Simulation summary

Q: What does PBEsol give for a neutral In vacancy (site 5 of 5) in Ca3MgIn12 (P4/mmm) (32-atom cell)?
A: The density of states within about 0.4 eV of the Fermi level is 0.514 states/eV per atom.

Task: estimate the r2SCAN-L result for Hf substituting for Nb (HfNb) in NbRhCu4 (No. 216) (1 in 4).
Answer: density of states within about 0.4 eV of the Fermi level 0.463 states/eV per atom

Task: estimate the vdW-DF2 result for neutral interstitial H (H_i) in Nb4VN5 (No. 187) (40-atom cell).
Answer: density of states within about 0.4 eV of the Fermi level 0.168 states/eV per atom

Task: estimate the LDA (VWN) result for In5Sn3 (No. 123).
Answer: density of states within about 0.4 eV of the Fermi level 0.473 states/eV per atom

Task: estimate the HSE12s result for TiIr3 (No. 194).
Answer: density of states within about 0.4 eV of the Fermi level 0.518 states/eV per atom

Task: estimate the HSE06 result for neutral antisite Ag on the Mg sublattice (AgMg) (next to 4 Ag, 8 Ca and 2 Mg) in Ca3Mg2Ag (No. 12) (36-atom cell).
Answer: density of states within about 0.4 eV of the Fermi level 0.648 states/eV per atom

Q: What does r2SCAN+SOC give for Ca10InHg5 (No. 8) (middle pair)?
A: The density of states within about 0.4 eV of the Fermi level is 0.805 states/eV per atom.

Q: What does r2SCAN+SOC give for neutral antisite Mg on the Al sublattice (MgAl) (site 1 of 4) in Mg3LaAl8 (No. 143) (36-atom cell)?
A: The density of states within about 0.4 eV of the Fermi level is 0.398 states/eV per atom.

Q: What does r2SCAN+SOC give for Zr5GeSb3 (P63/mcm)?
A: The density of states within about 0.4 eV of the Fermi level is 0.450 states/eV per atom.

Task: estimate the PBEsol result for a neutral Sc vacancy (next to 1 Ga and 5 Te) in Sc5GaTe4 (I4/m) (30-atom cell).
Answer: density of states within about 0.4 eV of the Fermi level 0.435 states/eV per atom

Q: What does HSE06 give for Pd2AuSn (No. 123)?
A: The density of states within about 0.4 eV of the Fermi level is 0.355 states/eV per atom.

Task: estimate the LDA result for TaNiGe (No. 189).
Answer: density of states within about 0.4 eV of the Fermi level 0.697 states/eV per atom

Task: estimate the r²SCAN result for a neutral Zn vacancy in YZnGa5 (P4/mmm) (28-atom cell).
Answer: density of states within about 0.4 eV of the Fermi level 0.323 states/eV per atom

Q: What does HSE06 give for Au substituting for Hf (AuHf) (6-fold site) in Hf3Ge2 (No. 127) (1 in 18)?
A: The density of states within about 0.4 eV of the Fermi level is 0.420 states/eV per atom.

Q: What does SCAN+rVV10 give for Zn substituting for Ag in Ni3AgCu2Sn2 (P-4m2) (1 in 4)?
A: The density of states within about 0.4 eV of the Fermi level is 0.494 states/eV per atom.

Q: What does r²SCAN give for Ta2Pd4Ag3 (No. 12)?
A: The density of states within about 0.4 eV of the Fermi level is 0.385 states/eV per atom.

Q: What does r2SCAN+rVV10 give for Cr substituting for Cu (CrCu) (site 1 of 2) in La3Cu2BiO8 (No. 99) (1 in 4) (remark: doubtful: the average over energy may be far from the value at the Fermi level itself, and can even change the other way)?
A: The density of states within about 0.4 eV of the Fermi level is 0.151 states/eV per atom.

Task: estimate the optB88-vdW result for a neutral Ba interstitial (Ba_i) in BaIrZnIn (No. 160) (32-atom cell).
Answer: density of states within about 0.4 eV of the Fermi level 0.596 states/eV per atom

Task: estimate the HSE06 result for a neutral C interstitial in Zr4FeGa (P4/mcc) (24-atom cell).
Answer: density of states within about 0.4 eV of the Fermi level 0.784 states/eV per atom

Task: estimate the WC result for VCrPt6 (No. 123).
Answer: density of states within about 0.4 eV of the Fermi level 0.969 states/eV per atom, spin polarisation near the Fermi level 54.08 % and largest spin moment on one atom 2.943 μB

Q: What does r2SCAN+SOC give for Zn substituting for Ge (ZnGe) (4-fold site) in Sc2Ni4GaGe3 (No. 115) (1 in 12)?
A: The density of states within about 0.4 eV of the Fermi level is 0.616 states/eV per atom.

Q: What does PBEsol give for a neutral missing Pd atom (VPd) in La2PdAgGe2 (No. 187) (24-atom cell)?
A: The density of states within about 0.4 eV of the Fermi level is 0.695 states/eV per atom.

Q: What does LDA give for HfCo3Al2 (No. 164)?
A: The density of states within about 0.4 eV of the Fermi level is 0.645 states/eV per atom, the spin polarisation near the Fermi level is 8.40 % and the largest spin moment on one atom is 0.216 μB.

Task: estimate the r²SCAN result for YZr5N6 (No. 12).
Answer: density of states within about 0.4 eV of the Fermi level 0.300 states/eV per atom